a-Si3N4 surface bearing 4.3 NH2 groups and 4.3 NH groups per nm², reaction N-H* + SiMe(NMe2)3 → N-SiMe(NMe2)2* + HNMe2 (SiMe(NMe2)3 = tris(dimethylamino)(methyl)silane), 1.16 nm² supercell, gas pressure 10 Pa by transition-state theory on r2SCAN+rVV10 (remark: this method missed its lab check on sticking probabilities; its edge-sharing tetrahedra may be unusually reactive; one patch of a glass that a learned potential made; the slab has a lower form) → log₁₀ of the net reaction rate per surface site (s⁻¹) at 150 °C, side reactions ignored -13.8, log₁₀ of the net reaction rate per surface site (s⁻¹) at 250 °C, side reactions ignored -11.9, log₁₀ of the net reaction rate per surface site (s⁻¹) at 350 °C, side reactions ignored -10.5, log₁₀ of the net reaction rate per surface site (s⁻¹) at 450 °C, side reactions ignored -9.6
a-SiO2 (4.1 OH/nm²), reaction O-H* + Hf(NMe2)4 → O-Hf(NMe2)3* + HNMe2 (Hf(NMe2)4 = tetrakis(dimethylamido)hafnium) at a full inhibitor layer of CF3COOH (bound by CF3COOH + OH* → C2O2F3* + H2O; 3.4 per nm²), less one molecule per cell,, 1.45 nm² supercell, gas pressure 10 Pa by transition-state theory on rev-vdW-DF2//r2SCAN+rVV10 (remark: not checked against measurements; from a constrained structure, not a true saddle; one patch of a glass that a learned potential made; the slab has a lower form; with estimated vibrations) → log₁₀ of the net reaction rate per surface site (s⁻¹) at 150 °C, side reactions ignored -5.5, log₁₀ of the net reaction rate per surface site (s⁻¹) at 250 °C, side reactions ignored -5.5, log₁₀ of the net reaction rate per surface site (s⁻¹) at 350 °C, side reactions ignored -5.5
bare ruthenium(0001), reaction HfCp(OMe)3 → C8H13HfO3* + H* (by C-H scission; HfCp(OMe)3 = (cyclopentadienyl)trimethoxohafnium) at a full inhibitor layer of acetylacetone (enol) (bound by Hacac → C5H7O2* + ½ H2; 2.5 per nm²), 1.57 nm² supercell, gas pressure 10 Pa by transition-state theory on rev-vdW-DF2//r2SCAN+rVV10 (remark: not checked against measurements; assumes that the H is carried off; the inhibitors move aside, over an unknown barrier; with estimated vibrations) → log₁₀ of the net reaction rate per surface site (s⁻¹) at 150 °C, side reactions ignored -10.3, log₁₀ of the net reaction rate per surface site (s⁻¹) at 250 °C, side reactions ignored -9.5, log₁₀ of the net reaction rate per surface site (s⁻¹) at 350 °C, side reactions ignored -9.0
amorphous Al2O3 with 7.2 OH per nm², carrying the product of O-H* + Ru(tmm)(CO)3 → O-Ru(CO)3(tmm·H)*, reaction Ru(CO)3(tmm·H)* + H2 → RuH(CO)3* + tmm·H2, 1.11 nm² cell, gas at 10 Pa by transition-state theory on r2SCAN+rVV10 (remark: not checked against measurements; one patch of a glass that a learned potential made; the precursor's own reaction is doubtful; the slab has a lower form) → log₁₀ of the net reaction rate per surface site (s⁻¹) at 150 °C, side reactions ignored -12.0, log₁₀ of the net reaction rate per surface site (s⁻¹) at 250 °C, side reactions ignored -9.1, log₁₀ of the net reaction rate per surface site (s⁻¹) at 350 °C, side reactions ignored -7.1, log₁₀ of the net reaction rate per surface site (s⁻¹) at 450 °C, side reactions ignored -5.7